Simulation summary

SnGeBr2I2 [P2/m, no. 10], 2D sheet, 1L / HSE06@PBE / calculated smallest direct gap: 2.821 eV
WMoO6 [Pm] / HSE06@PBE / calculated smallest direct gap: 3.903 eV
SnGeSb4Te8 [P2/m, no. 10], 2D sheet, thickness of 2 layers / HSE06@PBE / calculated smallest direct gap: 0.594 eV
aluminum phosphide, thin (110)-oriented layer, ~10 Å thick, outermost P replaced by As / r2SCAN / calculated smallest direct gap: 1.604 eV